DFT results

DFT-PBEsol gives Mo2N3W [#164] (+2% biaxial strain in the (0001) plane) a strain normal to the (0001) plane of -1.148 %.

PBE+D3(BJ) gives TiS2 (titanium disulfide) [#164] (+3% biaxial strain in the (0001) plane) a strain normal to the (0001) plane of -1.143 %.

DFT-PBE gives CMoN3TaV2 [#156] (-1.2% biaxial strain in the (0001) plane) a strain normal to the (0001) plane of 0.501 %.

DFT-PBEsol predicts that GaInO6Y2 [#187] (+3% biaxial strain in the (0001) plane) has a strain normal to the (0001) plane of -3.426 %.

PBE+D3(BJ) predicts that Bi2SeTe2 [#166] (-4.5% biaxial strain in the (0001) plane) has a strain normal to the (0001) plane of 4.981 %.

DFT-PBEsol predicts that AlC6Ta8Zr [#187] (+1.6% biaxial strain in the (0001) plane) has a strain normal to the (0001) plane of -1.072 %.

DFT-PBEsol predicts that SSe4Zn5 [#160] (-0.5% biaxial strain in the (0001) plane) has a strain normal to the (0001) plane of 0.316 %.

PBE+D3(BJ) predicts that Ga8S3Se5 [#156] (-1.5% biaxial strain in the (0001) plane) has a strain normal to the (0001) plane of 0.897 %.

DFT-PBE gives AsPSiZn [#160] (-2% biaxial strain in the (0001) plane) a strain normal to the (0001) plane of 1.078 %.

DFT-PBE predicts that Si3Sn [#156] (-0.8% biaxial strain in the (0001) plane) has a strain normal to the (0001) plane of 0.282 %.

DFT-PBE gives klockmannite copper(II) selenide [#194] (-1.5% biaxial strain in the (0001) plane) a strain normal to the (0001) plane of 0.634 %.

DFT (r2SCAN) predicts that Si3Ge2Sn [P3m1] (+0.5% biaxial strain in the (0001) plane) has a strain normal to the (0001) plane of -0.191 %.

PBE+D3(BJ) gives Ag4Au3In5 [#156] (+1% biaxial strain in the (0001) plane) a strain normal to the (0001) plane of -1.286 %.

DFT-PBE predicts that Co3Mn3S8 [#166] (+1.2% biaxial strain in the (0001) plane) has a strain normal to the (0001) plane of -0.812 %.

DFT-PBEsol predicts that AlO4ScZn [#160] (-2.4% biaxial strain in the (0001) plane) has a strain normal to the (0001) plane of 2.041 %.

DFT-PBEsol predicts that S4Sn3Te4Ti [#160] (-1.6% biaxial strain in the (0001) plane) has a strain normal to the (0001) plane of 1.373 %.

PBE+D3(BJ) predicts that C2GeSi [#187] (+0.75% biaxial strain in the (0001) plane) has a strain normal to the (0001) plane of 0.007 %.

DFT-PBE predicts that CuGaS2 (copper gallium sulfide) [#156] (-4.5% biaxial strain in the (0001) plane) has a strain normal to the (0001) plane of 2.844 %.

DFT-PBEsol gives rhombohedral barium titanate (+2% biaxial strain in the (0001) plane) a strain normal to the (0001) plane of -0.596 %.

DFT-PBE predicts that LiAgNb2O6 [R3] (+3.6% biaxial strain in the (0001) plane) has a strain normal to the (0001) plane of -2.822 %.

DFT-PBEsol gives La3O6Sc [#146] (-0.8% biaxial strain in the (0001) plane) a strain normal to the (0001) plane of 0.658 %.

DFT-PBEsol gives CdZnAsI [R3m] (-1% biaxial strain in the (0001) plane) a strain normal to the (0001) plane of 0.733 %.

DFT-PBEsol predicts that wurtzite magnesium telluride (-1.5% biaxial strain in the (0001) plane) has a strain normal to the (0001) plane of 1.385 %.

DFT-PBEsol gives CdHgTe3Zn [#156] (-3.6% biaxial strain in the (0001) plane) a strain normal to the (0001) plane of 2.897 %.

DFT-PBEsol gives Mg14NaV [#187] (+1.6% biaxial strain in the (0001) plane) a strain normal to the (0001) plane of -0.787 %.

DFT-PBEsol gives Zn2HfSnO6 [R3] (+2% biaxial strain in the (0001) plane) (remark: doubtful) a strain normal to the (0001) plane of -1.862 %.

DFT-PBE gives Cd4SSeTe2 [#160] (+4.5% biaxial strain in the (0001) plane) a strain normal to the (0001) plane of -3.355 %.

DFT-PBEsol predicts that layered lithium nickel oxide (+1.6% biaxial strain in the (0001) plane) has a strain normal to the (0001) plane of -1.123 %.

rev-vdW-DF2 predicts that Ge2SbScTe5 [#156] (+1% biaxial strain in the (0001) plane) has a strain normal to the (0001) plane of -0.813 %.

DFT-PBE predicts that CoPd3Se2Te2 [#156] (+2.4% biaxial strain in the (0001) plane) has a strain normal to the (0001) plane of -2.550 %.

DFT (r2SCAN) predicts that SiGe [P-6m2] (+0.8% biaxial strain in the (0001) plane) has a strain normal to the (0001) plane of -0.201 %.

DFT-PBEsol gives CdO4Zn3 [#160] (-0.75% biaxial strain in the (0001) plane) a strain normal to the (0001) plane of 0.641 %.